When amorphous Si47La44Mg9 oxynitride with 18% N is calculated with r2SCAN (remark: a learned potential made the glass), the formation energy E<sub>f</sub> is -2.943 eV/atom.
When non-crystalline Si<sub>18</sub>Sb<sub>19</sub>Te<sub>38.4</sub>Se<sub>24.6</sub> (at.%) is calculated with r2SCAN+D3 (remark: a learned potential made the glass), the formation energy E<sub>f</sub> is -0.126 eV/atom.
When non-crystalline (La<sub>2</sub>O<sub>3</sub>)<sub>0.425</sub>(Al<sub>2</sub>O<sub>3</sub>)<sub>0.242</sub>(SiO<sub>2</sub>)<sub>0.333</sub> is calculated with r2SCAN (remark: a learned potential made the glass), the formation energy E<sub>f</sub> is -3.411 eV/atom.
When non-crystalline Al<sub>0.58</sub>Si<sub>0.42</sub>O<sub>1.16</sub>N<sub>0.366</sub> is calculated with r2SCAN (remark: a learned potential made the glass), the formation energy E<sub>f</sub> is -2.500 eV/atom.
When amorphous Si39Y38La23 oxynitride with 18% N is calculated with r2SCAN (remark: a learned potential made the glass), the formation energy E<sub>f</sub> is -3.082 eV/atom.
When amorphous As47S41.3Se11.7 is calculated with r2SCAN+D3 (remark: a learned potential made the glass), the formation energy E<sub>f</sub> is -0.045 eV/atom.
We ran r2SCAN+D3 on amorphous Ge30As10Se60 (remark: a learned potential made the glass) and found that its formation energy E<sub>f</sub> is -0.149 eV/atom.
We ran r2SCAN on amorphous Si70Y30 oxynitride with 40% N (remark: a learned potential made the glass) and found that its formation energy E<sub>f</sub> is -2.374 eV/atom.
When amorphous Ge13Si13As7Se67 is calculated with r2SCAN+D3 (remark: a learned potential made the glass), the formation energy E<sub>f</sub> is -0.240 eV/atom.
We ran r2SCAN on non-crystalline (SiO<sub>2</sub>)<sub>0.83</sub>(Sc<sub>2</sub>O<sub>3</sub>)<sub>0.117</sub>(La<sub>2</sub>O<sub>3</sub>)<sub>0.053</sub> (remark: a learned potential made the glass) and found that its formation energy E<sub>f</sub> is -3.116 eV/atom.
We ran r2SCAN on non-crystalline (SiO<sub>2</sub>)<sub>0.707</sub>(Sc<sub>2</sub>O<sub>3</sub>)<sub>0.116</sub>(Y<sub>2</sub>O<sub>3</sub>)<sub>0.104</sub>(TiO<sub>2</sub>)<sub>0.073</sub> (remark: a learned potential made the glass) and found that its formation energy E<sub>f</sub> is -3.198 eV/atom.
When non-crystalline (SiO<sub>2</sub>)<sub>0.696</sub>(Al<sub>2</sub>O<sub>3</sub>)<sub>0.242</sub>(TiO<sub>2</sub>)<sub>0.062</sub> is calculated with r2SCAN (remark: a learned potential made the glass), the formation energy E<sub>f</sub> is -2.980 eV/atom.
When non-crystalline As<sub>31</sub>Sb<sub>15</sub>Se<sub>54</sub> (at.%) is calculated with r2SCAN+D3 (remark: a learned potential made the glass), the formation energy E<sub>f</sub> is -0.067 eV/atom.
We ran r2SCAN+D3 on non-crystalline Ga<sub>13</sub>Sb<sub>18</sub>Te<sub>45.5</sub>Se<sub>23.5</sub> (at.%) (remark: a learned potential made the glass) and found that its formation energy E<sub>f</sub> is -0.169 eV/atom.
We ran r2SCAN on non-crystalline Si<sub>0.78</sub>Sc<sub>0.22</sub>O<sub>1.646</sub>N<sub>0.163</sub> (remark: a learned potential made the glass) and found that its formation energy E<sub>f</sub> is -2.858 eV/atom.
We ran r2SCAN on non-crystalline (MgO)<sub>0.577</sub>(SiO<sub>2</sub>)<sub>0.392</sub>(Al<sub>2</sub>O<sub>3</sub>)<sub>0.031</sub> (remark: a learned potential made the glass) and found that its formation energy E<sub>f</sub> is -2.934 eV/atom.
When non-crystalline Te<sub>80</sub>Ge<sub>20</sub> is calculated with r2SCAN+D3 (remark: a learned potential made the glass), the formation energy E<sub>f</sub> is 0.071 eV/atom.
When non-crystalline Si<sub>0.93</sub>Ti<sub>0.07</sub>ON<sub>0.667</sub> is calculated with r2SCAN (remark: a learned potential made the glass), the formation energy E<sub>f</sub> is -2.066 eV/atom.
When non-crystalline (Al<sub>2</sub>O<sub>3</sub>)<sub>0.399</sub>(SiO<sub>2</sub>)<sub>0.49</sub>(TiO<sub>2</sub>)<sub>0.112</sub> is calculated with r2SCAN (remark: a learned potential made the glass), the formation energy E<sub>f</sub> is -3.033 eV/atom.
We ran r2SCAN on non-crystalline Mg<sub>0.56</sub>Si<sub>0.44</sub>O<sub>0.735</sub>N<sub>0.47</sub> (remark: a learned potential made the glass) and found that its formation energy E<sub>f</sub> is -2.150 eV/atom.
When non-crystalline Si<sub>0.36</sub>Al<sub>0.31</sub>La<sub>0.25</sub>Ta<sub>0.08</sub>O<sub>1.324</sub>N<sub>0.291</sub> is calculated with r2SCAN (remark: a learned potential made the glass), the formation energy E<sub>f</sub> is -2.845 eV/atom.
We ran r2SCAN on non-crystalline (SiO<sub>2</sub>)<sub>0.66</sub>(SrO)<sub>0.277</sub>(Al<sub>2</sub>O<sub>3</sub>)<sub>0.064</sub> (remark: a learned potential made the glass) and found that its formation energy E<sub>f</sub> is -3.073 eV/atom.
When non-crystalline (Al<sub>2</sub>O<sub>3</sub>)<sub>0.408</sub>(SiO<sub>2</sub>)<sub>0.592</sub> is calculated with r2SCAN (remark: a learned potential made the glass), the formation energy E<sub>f</sub> is -3.004 eV/atom.
We ran r2SCAN on non-crystalline (SiO<sub>2</sub>)<sub>0.913</sub>(Y<sub>2</sub>O<sub>3</sub>)<sub>0.087</sub> (remark: a learned potential made the glass) and found that its formation energy E<sub>f</sub> is -3.033 eV/atom.
We ran r2SCAN on non-crystalline (Al<sub>2</sub>O<sub>3</sub>)<sub>0.584</sub>(Ta<sub>2</sub>O<sub>5</sub>)<sub>0.124</sub>(SiO<sub>2</sub>)<sub>0.23</sub>(Sc<sub>2</sub>O<sub>3</sub>)<sub>0.062</sub> (remark: a learned potential made the glass) and found that its formation energy E<sub>f</sub> is -3.113 eV/atom.
When non-crystalline (SiO<sub>2</sub>)<sub>0.758</sub>(La<sub>2</sub>O<sub>3</sub>)<sub>0.199</sub>(Al<sub>2</sub>O<sub>3</sub>)<sub>0.043</sub> is calculated with r2SCAN (remark: a learned potential made the glass), the formation energy E<sub>f</sub> is -3.212 eV/atom.
We ran r2SCAN on non-crystalline Si<sub>0.82</sub>Y<sub>0.13</sub>Sc<sub>0.05</sub>O<sub>0.995</sub>N<sub>0.61</sub> (remark: a learned potential made the glass) and found that its formation energy E<sub>f</sub> is -2.261 eV/atom.
When non-crystalline (SiO<sub>2</sub>)<sub>0.883</sub>(Al<sub>2</sub>O<sub>3</sub>)<sub>0.078</sub>(La<sub>2</sub>O<sub>3</sub>)<sub>0.039</sub> is calculated with r2SCAN (remark: a learned potential made the glass), the formation energy E<sub>f</sub> is -2.988 eV/atom.
When non-crystalline As<sub>40</sub>Sb<sub>20</sub>Te<sub>28</sub>Se<sub>12</sub> (at.%) is calculated with r2SCAN+D3 (remark: a learned potential made the glass), the formation energy E<sub>f</sub> is 0.046 eV/atom.
We ran r2SCAN on non-crystalline (SiO<sub>2</sub>)<sub>0.582</sub>(Al<sub>2</sub>O<sub>3</sub>)<sub>0.22</sub>(Sc<sub>2</sub>O<sub>3</sub>)<sub>0.199</sub> (remark: a learned potential made the glass) and found that its formation energy E<sub>f</sub> is -3.176 eV/atom.
We ran r2SCAN on non-crystalline (SiO<sub>2</sub>)<sub>0.958</sub>(La<sub>2</sub>O<sub>3</sub>)<sub>0.042</sub> (remark: a learned potential made the glass) and found that its formation energy E<sub>f</sub> is -2.967 eV/atom.
We ran r2SCAN on non-crystalline (Al<sub>2</sub>O<sub>3</sub>)<sub>0.504</sub>(MgO)<sub>0.276</sub>(La<sub>2</sub>O<sub>3</sub>)<sub>0.122</sub>(SiO<sub>2</sub>)<sub>0.098</sub> (remark: a learned potential made the glass) and found that its formation energy E<sub>f</sub> is -3.176 eV/atom.